Computed values

Crystal & Case & Theory & Remark & Partial charge of the attacked sodium from Bader analysis [e] & Bader charge of the leaving oxygen [e] & q_Bader(N of the molecule) [e] & Bader charge on the transferred H atom [e] \\
\hline
Na₂Si₂O₅ in non-crystalline form & reaction Na-O + NH3 → Na-NH2 + H-O of one molecule with one Na-O bond, at one 2.2 Å bond picked for a low transition state and for a low product, with the attacked Na bonded to 3 O, and the leaving O to 1 Si and 2 Na at angles of 87° and 145° to the bond, in the product & r2SCAN+rVV10 & a learned potential made the glass; other bonds change too & 0.87 & -1.49 & -1.48 & 0.65 \\